DFT results

Within RPBE, the (0 0 1) face of Ce2CoGe in Pmmn (remark: on (001), nearest to Ce) is found to have a RPBE dissociative adsorption energy of NH3 (adjacent fragments) of -0.74 eV.
Within r²SCAN, W5Ga2C4 in P-6m2 is found to have an E_f of -0.1 eV/atom.
the Σ5(210) grain boundary of silver doped with two beryllium atoms was studied in PBE, where its grain-boundary energy γGB equals -0.268 J/m2, its W_sep equals 1.70 J/m2, its ΔE_seg of the most weakly bound solute equals -1.05 eV and its GB expansion δz equals 0.572 angstrom.
Within PBEsol, SiC: 4H-SiC with 2 N added and 3 C removed, in charge state +2, structure c98c02 is found to have a net change in energy since the start of -0.05 eV.
W2Se2IBr in P-4m2 was studied in HSE06+D3, where its atomic volume equals 22 Å³/atom.
The (01-12) face of delafossite CuCoO2 (spin-restricted) was studied in r²SCAN, where its surface energy per unit area equals 1.3 J/m2.
Within the learned potential PET-MAD, at its own relaxed structure and not DFT's, HfCu2 in I4/mmm is found to have a V0 (MLIP-relaxed structure) of 14.99 Å³/atom, a MLIP formation energy (MLIP-relaxed structures) of -0.134 eV/atom and an energy relative to competing phases from a machine-learning potential at its own optimized geometries of 24 meV per atom.
TlCuO in I-4m2 was studied in r2SCAN+rVV10, where its crystallographic density Dx equals 8.63 g/cm3, its decomposition energy (negative if stable) equals 30 meV per atom and its cohesive energy Ec equals 3.69 eV/atom.
Within r2SCAN+rVV10, CsAcTe2 in Fm-3m is found to have a net magnetization of 0.0 Bohr magnetons per atom.
BaAgScTe3 in Pnma was studied in HSE06, where its calculated VBM–CBM gap equals 1.1 eV.
Within r2SCAN+U ΔSCF, scaled to measurement, cubic K2SiF6 in Fm-3m is found to have a lowest Eu²⁺ 4f–5d absorption energy of 3.90 eV.
Rb2Zn2O3 in P21/c was studied in r²SCAN, where its crystallographic density Dx equals 5.25 g/cm3, its decomposition energy (negative if stable) equals 53 meV per atom and its cohesive energy Ec equals 3.31 eV/atom.
Within HSE06, PtIrCl8 in C222 is found to have a calculated VBM–CBM gap of 2.4 eV.
The (2 1 1) face of YAg in Pm-3m was studied in PBE, where its workfunction equals 3.2 eV.
Within r²SCAN, HfO2: monoclinic HfO2 with 1 F, 3 O and 1 Si added, and 1 Hf removed, in charge state −1, structure 18b832 is found to have a net change in energy since the start of -2.80 eV.
Within r²SCAN, Ba2PtO in P63/mmc is found to have an atomic volume of 26 Å³/atom.